We ran DFT (r2SCAN) on an O atom (bonded to 2 Ga and 2 Zn; 3.54 Å from the defect) at an O vacancy holding one H (charge +1; as H on metal; the missing O was bonded to 3 Ga; nearest metals Ga at 1.7 Å, Ga at 1.9 Å, Ga at 2.0 Å, Zn at 3.5 Å and Zn at 3.5 Å) in amorphous In-Ga-Zn oxide (In:Ga:Zn = 1:3:2) (remark: not checked against measurements; a learned potential made the glass; without the cell's charged background, about 0.2 eV higher per unit of positive charge; with the core hole its sign may differ) and found that its initial-state O 1s binding-energy shift (relative to its element's mean in the defect-free film) is -0.35 eV and its initial-state O 1s binding-energy shift (relative to the same atom without the defect) is -0.03 eV.
We ran DFT (r2SCAN) on an O atom (bonded to 4 In; 3.56 Å from the defect) at an O vacancy (charge +2; the missing O was bonded to 3 In and 1 Zn; nearest metals In at 2.3 Å, In at 2.4 Å, In at 2.4 Å, Zn at 2.7 Å and Ga at 3.6 Å) in a-In–Ga–Zn–O with cation ratio In:Ga:Zn = 4:1:1 (remark: not checked against measurements; a learned potential made the glass; includes a lasting rearrangement of the glass; without the cell's charged background, about 0.2 eV higher per unit of positive charge; with the core hole its sign may differ) and found that its initial-state O 1s binding-energy shift (relative to its element's mean in the defect-free film) is 0.16 eV and its initial-state O 1s binding-energy shift (relative to the same atom without the defect) is -0.02 eV.
We ran DFT (r2SCAN) on an O atom (bonded to 4 In; 3.30 Å from the defect) at an O vacancy (charge +2; the missing O was bonded to 2 In and 1 Zn; nearest metals In at 2.1 Å, Zn at 2.2 Å, In at 2.6 Å, In at 3.3 Å and In at 3.4 Å) in a-In–Ga–Zn–O with cation ratio In:Ga:Zn = 10:1:1 (remark: not checked against measurements; a learned potential made the glass; without the cell's charged background, about 0.2 eV higher per unit of positive charge; with the core hole its sign may differ) and found that its initial-state O 1s binding-energy shift (relative to its element's mean in the defect-free film) is 0.19 eV and its initial-state O 1s binding-energy shift (relative to the same atom without the defect) is 0.01 eV.
We ran DFT (r2SCAN) on an O atom (bonded to 4 In; 3.62 Å from the defect) at an O vacancy holding two H (charge +2; as one H on metal and a hydroxyl; the missing O was bonded to 4 In; nearest metals In at 1.9 Å, In at 2.2 Å, In at 2.3 Å, In at 2.5 Å and In at 3.7 Å) in am-In₂O₃ (remark: not checked against measurements; a learned potential made the glass; without the cell's charged background, about 0.2 eV higher per unit of positive charge; with the core hole its sign may differ) and found that its initial-state O 1s binding-energy shift (relative to its element's mean in the defect-free film) is -0.18 eV and its initial-state O 1s binding-energy shift (relative to the same atom without the defect) is 0.06 eV.
We ran DFT (r2SCAN) on an O atom (of a hydroxyl; neighbours Zn at 1.96 Å (which has 4 O), Zn at 1.97 Å (4 O); H at 0.967 Å; 0.97 Å from the defect) at interstitial H (charge -1; as a hydroxyl; nearest metals Zn at 2.4 Å, Zn at 2.4 Å, Zn at 2.6 Å, Zn at 2.8 Å and Zn at 2.9 Å) in a-In-Zn-O (cation ratio In:Zn = 1:5) (remark: not checked against measurements; a learned potential made the glass; it may ionize in a larger cell; metals trap two of the electrons, and in HSE06 such forms are almost never as stable as charge +1; includes a lasting rearrangement of the glass; without the cell's charged background, about 0.2 eV higher per unit of positive charge; with the core hole its sign may differ) and found that its initial-state O 1s binding-energy shift (relative to its element's mean in the defect-free film) is 0.57 eV and its initial-state O 1s binding-energy shift (relative to the same atom without the defect) is 0.62 eV.
When an O atom (bonded to 2 In and 2 Zn; 3.60 Å from the defect) at interstitial H (charge -1; as a hydroxyl; nearest metals Zn at 2.3 Å, Zn at 2.4 Å, In at 2.5 Å, Ga at 2.6 Å and Ga at 2.8 Å) in a-In–Ga–Zn–O with cation ratio In:Ga:Zn = 1:1:2 is calculated with DFT (r2SCAN) (remark: not checked against measurements; a learned potential made the glass; it may ionize in a larger cell; metals trap two of the electrons, and in HSE06 such forms are almost never as stable as charge +1; without the cell's charged background, about 0.2 eV higher per unit of positive charge; with the core hole its sign may differ), the initial-state O 1s binding-energy shift (relative to its element's mean in the defect-free film) is -0.17 eV and the initial-state O 1s binding-energy shift (relative to the same atom without the defect) is -0.19 eV.
When an O atom (bonded to 2 Ga and 1 Zn; 2.35 Å from the defect) at an O vacancy holding two H (charge +2; as one H on metal and a hydroxyl; the missing O was bonded to 2 In and 1 Ga; nearest metals Ga at 1.8 Å, In at 2.3 Å, In at 2.4 Å, Ga at 3.2 Å and In at 3.4 Å) in a-InGaZnO₄ at a low density of 5.24 g/cm³ is calculated with DFT (r2SCAN) (remark: not checked against measurements; a learned potential made the glass; without the cell's charged background, about 0.2 eV higher per unit of positive charge; with the core hole its sign may differ), the initial-state O 1s binding-energy shift (relative to its element's mean in the defect-free film) is 0.40 eV and the initial-state O 1s binding-energy shift (relative to the same atom without the defect) is 0.47 eV.
When an O atom (bonded to 3 Ga; 2.68 Å from the defect) at an O vacancy holding one H (charge -1; as H on metal; the missing O was bonded to 3 Ga; nearest metals Ga at 1.7 Å, Ga at 1.9 Å, Ga at 2.2 Å, Ga at 2.7 Å and Ga at 3.2 Å) in am-Ga₂O₃ is calculated with DFT (r2SCAN) (remark: not checked against measurements; a learned potential made the glass; metals trap two of the electrons, and in HSE06 such forms are almost never as stable as charge +1; without the cell's charged background, about 0.2 eV higher per unit of positive charge; with the core hole its sign may differ), the initial-state O 1s binding-energy shift (relative to its element's mean in the defect-free film) is -0.20 eV and the initial-state O 1s binding-energy shift (relative to the same atom without the defect) is -0.04 eV.
We ran DFT (r2SCAN) on an O atom (bonded to 1 Ga and 2 Zn; to 1 In, 1 Ga and 2 Zn without the defect; 2.83 Å from the defect) at an O vacancy holding one H (charge -1; as H on metal; the missing O was bonded to 1 In and 2 Zn; nearest metals Zn at 1.9 Å, Zn at 1.9 Å, In at 2.5 Å, Zn at 3.0 Å and Ga at 3.1 Å) in a-In–Ga–Zn–O with cation ratio In:Ga:Zn = 1:1:4 (remark: not checked against measurements; a learned potential made the glass; metals trap two of the electrons, and in HSE06 such forms are almost never as stable as charge +1; includes a lasting rearrangement of the glass; without the cell's charged background, about 0.2 eV higher per unit of positive charge; with the core hole its sign may differ) and found that its initial-state O 1s binding-energy shift (relative to its element's mean in the defect-free film) is -0.03 eV and its initial-state O 1s binding-energy shift (relative to the same atom without the defect) is -0.18 eV.
When an O atom (bonded to 1 In and 2 Ga; 3.44 Å from the defect) (the higher in shift of 2 such) at an O vacancy (charge +2; the missing O was bonded to 1 In and 2 Ga; nearest metals Ga at 1.7 Å, Ga at 1.9 Å, In at 2.2 Å, In at 3.2 Å and Ga at 3.5 Å) in a-In-Ga-O (cation ratio In:Ga = 1:2) is calculated with DFT (r2SCAN) (remark: not checked against measurements; a learned potential made the glass; without the cell's charged background, about 0.2 eV higher per unit of positive charge; with the core hole its sign may differ), the initial-state O 1s binding-energy shift (relative to its element's mean in the defect-free film) is 0.14 eV and the initial-state O 1s binding-energy shift (relative to the same atom without the defect) is 0.02 eV.
When an O atom (neighbours Zn at 2.04 Å (which has 4 O), Zn at 2.08 Å (4 O), In at 2.19 Å (4 O), In at 2.20 Å (6 O); 2.49 Å from the defect) at an O vacancy (charge +2; the missing O was bonded to 4 In; nearest metals In at 2.4 Å, In at 2.4 Å, In at 2.5 Å, In at 2.7 Å and Zn at 3.0 Å) in amorphous In-Zn oxide (In:Zn = 1:2) is calculated with DFT (r2SCAN) (remark: not checked against measurements; a learned potential made the glass; the structure isn't a minimum in HSE06; without the cell's charged background, about 0.2 eV higher per unit of positive charge; with the core hole its sign may differ), the initial-state O 1s binding-energy shift (relative to its element's mean in the defect-free film) is 0.40 eV and the initial-state O 1s binding-energy shift (relative to the same atom without the defect) is 0.36 eV.
We ran DFT (r2SCAN) on an O atom (bonded to 3 In and 1 Ga; to 4 In without the defect; 2.70 Å from the defect) at interstitial H (charge -1; as H on metal; nearest metals In at 1.9 Å, In at 1.9 Å, In at 2.8 Å, In at 3.0 Å and In at 3.3 Å) in amorphous In-Ga oxide (In:Ga = 2:1) (remark: not checked against measurements; a learned potential made the glass; usually not the lowest form at this charge; includes a lasting rearrangement of the glass; without the cell's charged background, about 0.2 eV higher per unit of positive charge; with the core hole its sign may differ) and found that its initial-state O 1s binding-energy shift (relative to its element's mean in the defect-free film) is -0.13 eV and its initial-state O 1s binding-energy shift (relative to the same atom without the defect) is -0.85 eV.
When an O atom (bonded to 3 In and 1 Zn; 2.96 Å from the defect) at an O vacancy holding two H (charge +2; as one H on metal and a hydroxyl; the missing O was bonded to 3 In and 1 Zn; nearest metals Zn at 1.9 Å, In at 2.2 Å, In at 2.2 Å, In at 2.7 Å and Zn at 3.3 Å) in a-In-Zn-O (cation ratio In:Zn = 1:1) is calculated with DFT (r2SCAN) (remark: not checked against measurements; a learned potential made the glass; the structure isn't a minimum in HSE06; without the cell's charged background, about 0.2 eV higher per unit of positive charge; with the core hole its sign may differ), the initial-state O 1s binding-energy shift (relative to its element's mean in the defect-free film) is 0.27 eV and the initial-state O 1s binding-energy shift (relative to the same atom without the defect) is 0.28 eV.
We ran DFT (r2SCAN) on an O atom (bonded to 2 In and 1 Ga; 2.95 Å from the defect) at an O vacancy (charge +2; the missing O was bonded to 3 In and 1 Ga; nearest metals Ga at 2.1 Å, In at 2.5 Å, In at 2.5 Å, In at 2.7 Å and In at 3.3 Å) in a-In–Ga–Zn–O with cation ratio In:Ga:Zn = 3:1:1 (remark: not checked against measurements; a learned potential made the glass; without the cell's charged background, about 0.2 eV higher per unit of positive charge; with the core hole its sign may differ) and found that its initial-state O 1s binding-energy shift (relative to its element's mean in the defect-free film) is -0.01 eV and its initial-state O 1s binding-energy shift (relative to the same atom without the defect) is 0.07 eV.
When an O atom (bonded to 1 Ga and 2 Zn; 2.70 Å from the defect) at an O vacancy (charge 0; the missing O was bonded to 1 Ga and 2 Zn; nearest metals Ga at 1.4 Å, Zn at 1.6 Å, Zn at 2.2 Å, Ga at 3.1 Å and Ga at 3.5 Å) in a-Ga-Zn-O (cation ratio Ga:Zn = 1:1) is calculated with DFT (r2SCAN) (remark: not checked against measurements; a learned potential made the glass; with the core hole its sign may differ), the initial-state O 1s binding-energy shift (relative to its element's mean in the defect-free film) is 0.23 eV and the initial-state O 1s binding-energy shift (relative to the same atom without the defect) is 0.30 eV.
We ran DFT (r2SCAN) on an O atom (bonded to 4 In; 3.73 Å from the defect) at an O vacancy holding one H (charge +1; as H on metal; the missing O was bonded to 2 In, 1 Ga and 1 Zn; nearest metals In at 2.0 Å, In at 2.2 Å, Zn at 2.5 Å, Ga at 2.8 Å and Zn at 3.6 Å) in a-In–Ga–Zn–O with cation ratio In:Ga:Zn = 5:1:3 (remark: not checked against measurements; a learned potential made the glass; the structure isn't a minimum in HSE06; without the cell's charged background, about 0.2 eV higher per unit of positive charge; with the core hole its sign may differ) and found that its initial-state O 1s binding-energy shift (relative to its element's mean in the defect-free film) is -0.25 eV and its initial-state O 1s binding-energy shift (relative to the same atom without the defect) is 0.07 eV.